crystal; symmetry; case; method; result; measured
tetragonal Ba3HfO5; I4/mcm, No. 140; -; LDA; frequency of the lowest Γ-point optical mode (negative values denote imaginary frequencies) -100.8 cm⁻¹; -
α-sodium aluminum dioxide; -; -; PBE; "frequency of the lowest Γ-point optical mode (negative values denote imaginary frequencies) 189.5 cm⁻¹; mean high-frequency relative permittivity 2.972; n_avg (long-wavelength limit, mean over directions) 1.724; birefringence (ne − no) -0.065"; NaAlO2 (Pna21): refractive index 1.566 (at 589 nm)
NbSiC2; P-4m2; -; PBE; frequency of the lowest Γ-point optical mode (negative values denote imaginary frequencies) 196.1 cm⁻¹; -
gallium mononitride; -; -; PBEsol; "frequency of the lowest Γ-point optical mode (negative values denote imaginary frequencies) 136.1 cm⁻¹; mean high-frequency relative permittivity 5.851; n_avg (long-wavelength limit, mean over directions) 2.419"; electronic permittivity 5.35 (hexagonal, 298 K), refractive index 2.32 (at 1550 nm)
tetragonal lanthanum oxide fluoride; -; -; PBEsol; "frequency of the lowest Γ-point optical mode (negative values denote imaginary frequencies) -47.43 cm⁻¹; mean high-frequency relative permittivity 3.731; n_avg (long-wavelength limit, mean over directions) 1.932; birefringence (ne − no) -0.097"; -
anatase titanium(IV) oxide; I41/amd, No. 141; +2.4% uniaxial strain along [001], other dimensions held; GFN1-xTB (tight binding); frequency of the lowest Γ-point optical mode (negative values denote imaginary frequencies) -101.3 cm⁻¹; -
tetragonal NaCsTe; P4/nmm, No. 129; -; PET-OMAD-S (machine-learned potential); frequency of the lowest Γ-point optical mode (negative values denote imaginary frequencies) -71.22 cm⁻¹; -
rhombohedral GaAl4P4As; R3m, No. 160; -; SevenNet-0 (machine-learned potential); frequency of the lowest Γ-point optical mode (negative values denote imaginary frequencies) 52.91 cm⁻¹; -
rock-salt TiN; Fm-3m; -0.75% biaxial strain in the (001) plane; LDA; frequency of the lowest Γ-point optical mode (negative values denote imaginary frequencies) 545.2 cm⁻¹; -
tetragonal PbSc2ZrO6; I-42m, No. 121; -; SevenNet-l3i5 (machine-learned potential); frequency of the lowest Γ-point optical mode (negative values denote imaginary frequencies) -247.2 cm⁻¹; -
triclinic Be2ZnCd3O6; P1, No. 1; -; SevenNet-0+D3(BJ) (machine-learned potential); frequency of the lowest Γ-point optical mode (negative values denote imaginary frequencies) 59.92 cm⁻¹; -
tetragonal lithium indate; -; +2.4% biaxial strain in the (001) plane; PBE; "frequency of the lowest Γ-point optical mode (negative values denote imaginary frequencies) 130.6 cm⁻¹; mean high-frequency relative permittivity 4.544; n_avg (long-wavelength limit, mean over directions) 2.132; birefringence (ne − no) -0.028"; -